Relaxed structures from a DFT study of N on Se's site in Ge4SeS3 (P-1)

They can include metastable forms and reference structures, such as a clean host or a free molecule. Learned potentials proposed many of the starting structures, and made any amorphous part.

A periodic cell (Ge32NS24Se7, net moment 1 μB), relaxed in HSE06:
64
Lattice="2.3529 -11.3034 -0.0003 -11.5463 -0.0593 -0.0006 -3.515 2.8268 -10.6645" pbc="T T T"
Ge -6.839 -7.425 -9.43
Ge -10.293 -4.663 -9.358
Ge -4.572 -4.58 -9.356
Ge -8.009 -1.794 -9.41
Ge -2.246 -1.772 -9.412
Ge -11.42 0.976 -9.39
Ge -5.654 1.031 -9.348
S -9.16 -7.922 -9.068
Ge -0.969 -7.476 -9.065
S -6.956 -5.015 -9.052
S -10.391 -2.24 -9.101
S -4.631 -2.153 -9.066
S -13.791 0.563 -9.094
S -8.05 0.633 -9.09
S -3.311 -7.85 -8.999
S -12.662 -5.16 -9.011
N -11.831 -8.081 -7.409
Se -6.305 -7.831 -6.954
S -9.855 -5.08 -7.046
S -4.021 -4.98 -7.008
S -10.886 0.582 -7.043
S -5.13 0.726 -7.038
Se -7.525 -2.17 -6.925
Se -1.748 -2.142 -6.93
Ge -10.055 -7.565 -6.799
Ge -2.739 1.422 -6.819
Ge -3.84 -7.37 -6.652
Ge -7.474 -4.731 -6.695
Ge -1.65 -4.653 -6.656
Ge -10.767 -1.818 -6.739
Ge -4.99 -1.686 -6.708
Ge -8.516 0.943 -6.731
Ge -9.904 -9.547 -3.999
Ge -4.172 -9.497 -3.97
Ge -7.699 -6.802 -3.96
Ge -11.089 -3.883 -3.965
Ge -5.318 -3.845 -3.975
Ge -8.84 -1.15 -3.992
Ge -3.061 -1.081 -3.976
Ge -1.954 -6.704 -3.905
Se -10.971 -6.415 -3.757
Se -6.334 -0.718 -3.755
S -1.809 -9.101 -3.677
Se -5.184 -6.375 -3.743
S -8.714 -3.552 -3.668
S -2.946 -3.483 -3.659
Se -12.1 -0.764 -3.717
S -7.537 -9.193 -3.629
S -4.643 -9.177 -1.6
S 1.137 -9.145 -1.642
S -8.101 -6.365 -1.609
S -2.338 -6.291 -1.55
S -5.789 -3.525 -1.616
S -0.013 -3.486 -1.591
S -9.213 -0.721 -1.625
S -3.477 -0.631 -1.622
Ge -7.02 -9.624 -1.287
Ge -1.231 -9.524 -1.339
Ge -10.467 -6.81 -1.278
Ge -8.18 -3.937 -1.317
Ge -2.409 -3.862 -1.304
Ge -5.836 -1.103 -1.266
Ge -4.71 -6.755 -1.246
Ge -11.576 -1.128 -1.234

A periodic cell (Ge32NS24Se7, charge +1), relaxed in DD-RSH-CAM with forces of up to 0.13 eV/Å left:
64
Lattice="2.3529 -11.3034 -0.0003 -11.5463 -0.0593 -0.0006 -3.515 2.8268 -10.6645" pbc="T T T"
Ge -6.819 -7.421 -9.451
Ge -10.305 -4.667 -9.399
Ge -4.564 -4.595 -9.367
Ge -7.998 -1.811 -9.413
Ge -2.227 -1.815 -9.407
Ge -11.373 0.945 -9.387
Ge -5.641 1.039 -9.387
Ge -0.955 -7.493 -9.145
S -10.398 -2.251 -9.118
S -4.621 -2.168 -9.071
S -13.731 0.517 -9.072
S -8.017 0.63 -9.087
S -9.107 -7.959 -9.013
S -3.281 -7.856 -9.003
S -12.659 -5.194 -9.036
S -6.95 -5.028 -9.048
N -11.78 -8.131 -7.51
S -9.857 -5.114 -7.082
S -10.845 0.549 -7.052
S -5.09 0.711 -7.089
Se -6.258 -7.844 -6.984
S -4.002 -5.008 -7.006
Se -7.517 -2.172 -6.918
Se -1.727 -2.168 -6.922
Ge -2.73 1.416 -6.855
Ge -10.089 -7.555 -6.821
Ge -7.476 -4.742 -6.686
Ge -10.74 -1.858 -6.739
Ge -4.965 -1.706 -6.713
Ge -8.479 0.926 -6.726
Ge -3.808 -7.387 -6.637
Ge -1.639 -4.683 -6.649
Ge -9.917 -9.527 -4.046
Ge -4.218 -9.483 -3.953
Ge -5.322 -3.829 -3.961
Ge -8.855 -1.131 -4.013
Ge -3.075 -1.067 -3.988
Ge -7.743 -6.762 -3.944
Ge -2.006 -6.669 -3.882
Ge -11.108 -3.839 -3.941
Se -11.021 -6.379 -3.733
Se -5.221 -6.37 -3.721
S -8.724 -3.524 -3.664
S -2.944 -3.465 -3.655
Se -12.122 -0.725 -3.653
Se -6.358 -0.703 -3.732
S -7.581 -9.152 -3.563
S -1.873 -9.064 -3.619
S 1.077 -9.113 -1.711
S -4.714 -9.155 -1.579
S -8.126 -6.343 -1.593
S -5.792 -3.511 -1.596
S -9.223 -0.697 -1.609
S -3.493 -0.621 -1.626
S -2.372 -6.276 -1.528
S -0.022 -3.449 -1.546
Ge -1.256 -9.524 -1.31
Ge 1.048 -6.726 -1.271
Ge -8.193 -3.914 -1.305
Ge -2.437 -3.832 -1.285
Ge -7.057 -9.63 -1.237
Ge -4.751 -6.723 -1.226
Ge -11.558 -1.103 -1.171
Ge -5.842 -1.095 -1.237

A periodic cell (Ge32NS24Se7, net moment 1 μB), relaxed in DD-RSH-CAM with forces of up to 0.13 eV/Å left:
64
Lattice="2.3529 -11.3034 -0.0003 -11.5463 -0.0593 -0.0006 -3.515 2.8268 -10.6645" pbc="T T T"
Ge -6.829 -7.428 -9.431
Ge -10.306 -4.657 -9.37
Ge -4.563 -4.588 -9.356
Ge -8.021 -1.792 -9.411
Ge -2.242 -1.787 -9.409
Ge -11.411 0.973 -9.391
Ge -5.659 1.047 -9.357
S -9.148 -7.925 -9.057
Ge -12.466 -7.578 -9.121
S -10.408 -2.231 -9.105
S -4.631 -2.158 -9.067
S -13.78 0.55 -9.092
S -8.054 0.637 -9.09
S -3.303 -7.85 -9
S -12.658 -5.171 -9.023
S -6.951 -5.02 -9.049
N -11.821 -8.097 -7.423
S -9.861 -5.085 -7.053
Se -6.289 -7.827 -6.954
S -4.009 -4.997 -7.009
S -10.886 0.58 -7.04
S -5.124 0.723 -7.048
Se -7.524 -2.163 -6.919
Se -1.739 -2.151 -6.924
Ge -10.08 -7.564 -6.801
Ge -2.738 1.433 -6.824
Ge -3.818 -7.387 -6.657
Ge -7.482 -4.731 -6.69
Ge -1.633 -4.671 -6.671
Ge -10.759 -1.823 -6.73
Ge -4.98 -1.688 -6.704
Ge -8.515 0.943 -6.725
Ge -9.916 -9.536 -4.012
Ge -4.186 -9.491 -3.965
Ge -7.722 -6.785 -3.96
Ge -11.103 -3.871 -3.957
Ge -5.32 -3.843 -3.97
Ge -8.855 -1.134 -3.993
Ge -3.07 -1.076 -3.98
Ge -1.982 -6.688 -3.902
S -1.827 -9.086 -3.665
Se -10.994 -6.411 -3.749
Se -5.2 -6.379 -3.734
S -8.725 -3.534 -3.663
S -2.949 -3.477 -3.653
Se -12.108 -0.755 -3.7
Se -6.346 -0.717 -3.747
S -7.554 -9.176 -3.615
S 1.119 -9.138 -1.654
S -4.658 -9.164 -1.591
S -8.102 -6.356 -1.597
S -5.796 -3.518 -1.607
S -0.021 -3.482 -1.574
S -9.219 -0.709 -1.609
S -3.484 -0.63 -1.616
S -2.338 -6.288 -1.537
Ge -7.032 -9.615 -1.267
Ge -1.244 -9.523 -1.326
Ge -10.471 -6.804 -1.269
Ge -8.19 -3.928 -1.307
Ge -2.423 -3.855 -1.287
Ge -5.843 -1.097 -1.251
Ge -4.715 -6.742 -1.232
Ge -11.577 -1.121 -1.202

A periodic cell (Ge32NS24Se7, charge -1), relaxed in DD-RSH-CAM:
64
Lattice="2.3529 -11.3034 -0.0003 -11.5463 -0.0593 -0.0006 -3.515 2.8268 -10.6645" pbc="T T T"
Ge -6.841 -7.439 -9.408
Ge -8.04 -1.774 -9.409
Ge -2.245 -1.765 -9.4
Ge -11.448 1.001 -9.409
Ge -10.332 -4.642 -9.344
Ge -4.557 -4.586 -9.339
Ge -5.691 1.083 -9.333
S -9.185 -7.896 -9.133
Ge -12.393 -7.633 -9.13
S -6.951 -5.019 -9.053
S -10.417 -2.205 -9.095
S -4.633 -2.151 -9.065
S -13.821 0.571 -9.129
S -8.095 0.644 -9.092
S -3.348 -7.833 -9.002
S -12.671 -5.134 -9.01
N -11.876 -8.052 -7.341
S -9.873 -5.057 -7.031
S -4.02 -4.984 -7.009
S -10.927 0.61 -7.035
S -5.161 0.742 -7.022
Se -6.327 -7.814 -6.926
Se -7.529 -2.153 -6.921
Se -1.75 -2.127 -6.914
Ge -10.097 -7.575 -6.786
Ge -2.754 1.474 -6.792
Ge -3.832 -7.392 -6.691
Ge -7.495 -4.722 -6.699
Ge -1.626 -4.657 -6.697
Ge -10.78 -1.785 -6.725
Ge -4.993 -1.664 -6.705
Ge -8.558 0.959 -6.725
Ge -9.9 -9.552 -3.987
Ge -4.148 -9.5 -3.982
Ge -7.7 -6.812 -3.976
Ge -11.095 -3.902 -3.98
Ge -5.314 -3.856 -3.978
Ge -8.86 -1.135 -3.975
Ge -3.061 -1.082 -3.975
Ge -1.952 -6.715 -3.932
Se -10.965 -6.439 -3.761
S -1.781 -9.112 -3.687
Se -5.18 -6.389 -3.743
S -8.721 -3.538 -3.663
S -2.949 -3.485 -3.653
Se -12.1 -0.778 -3.714
Se -6.341 -0.73 -3.745
S -7.53 -9.195 -3.637
S -4.594 -9.172 -1.613
S 1.156 -9.162 -1.617
S -8.081 -6.365 -1.602
S -2.31 -6.301 -1.557
S -5.795 -3.524 -1.613
S -0.015 -3.523 -1.61
S -9.217 -0.72 -1.599
S -3.475 -0.644 -1.605
Ge -6.986 -9.609 -1.259
Ge -1.224 -9.531 -1.324
Ge -10.446 -6.823 -1.26
Ge -8.186 -3.941 -1.307
Ge -2.403 -3.878 -1.291
Ge -4.681 -6.763 -1.238
Ge -11.58 -1.156 -1.189
Ge -5.838 -1.102 -1.248

A periodic cell (Ge32NS24Se7, net moment 1 μB), relaxed in DD-RSH-CAM with forces of up to 0.16 eV/Å left:
64
Lattice="2.3529 -11.3034 -0.0003 -11.5463 -0.0593 -0.0006 -3.515 2.8268 -10.6645" pbc="T T T"
Ge -6.836 -7.425 -9.439
Ge -10.297 -4.665 -9.363
Ge -4.571 -4.582 -9.361
Ge -8.011 -1.794 -9.419
Ge -2.246 -1.776 -9.419
Ge -11.419 0.975 -9.396
Ge -5.652 1.035 -9.353
S -9.157 -7.921 -9.071
Ge -0.957 -7.486 -9.078
S -6.957 -5.014 -9.056
S -10.394 -2.24 -9.105
S -4.634 -2.152 -9.069
S -13.791 0.559 -9.098
S -8.05 0.636 -9.094
S -3.309 -7.847 -8.995
S -12.665 -5.164 -9.012
N -11.833 -8.081 -7.409
Se -6.307 -7.83 -6.954
S -9.855 -5.079 -7.046
S -4.023 -4.98 -7.006
S -10.887 0.582 -7.043
S -5.13 0.725 -7.038
Se -7.526 -2.168 -6.924
Se -1.75 -2.138 -6.927
Ge -10.059 -7.563 -6.801
Ge -2.742 1.425 -6.822
Ge -7.472 -4.733 -6.69
Ge -1.65 -4.653 -6.652
Ge -10.765 -1.82 -6.735
Ge -4.986 -1.688 -6.703
Ge -8.516 0.941 -6.728
Ge -3.839 -7.37 -6.645
Ge -9.907 -9.543 -4.007
Ge -4.174 -9.495 -3.974
Ge -7.702 -6.8 -3.966
Ge -11.091 -3.882 -3.969
Ge -5.32 -3.843 -3.979
Ge -8.843 -1.148 -3.997
Ge -3.063 -1.079 -3.981
Ge -1.959 -6.701 -3.91
Se -10.969 -6.42 -3.76
Se -6.332 -0.719 -3.754
S -1.81 -9.099 -3.68
Se -5.182 -6.377 -3.741
S -8.715 -3.551 -3.669
S -2.947 -3.482 -3.661
Se -12.098 -0.765 -3.716
S -7.538 -9.193 -3.628
S -4.641 -9.179 -1.597
S 1.137 -9.147 -1.642
S -8.097 -6.365 -1.606
S -5.787 -3.526 -1.612
S -0.011 -3.487 -1.586
S -9.209 -0.72 -1.621
S -3.474 -0.631 -1.619
S -2.336 -6.292 -1.546
Ge -7.021 -9.622 -1.279
Ge -1.232 -9.522 -1.334
Ge -10.466 -6.812 -1.271
Ge -8.181 -3.936 -1.312
Ge -2.41 -3.86 -1.298
Ge -5.835 -1.104 -1.257
Ge -4.708 -6.756 -1.236
Ge -11.574 -1.127 -1.222
